Ge, lithium substitutional (LiGe), charge -1, 2 unpaired electrons
functional: GGA-PBEsol
remark: rough, as its electronic state depends on the k-points
distance between Li and its 3 nearest Ge neighbours: 2.37 Å
Li–Ge distance (4th nearest Ge atom): 2.41 Å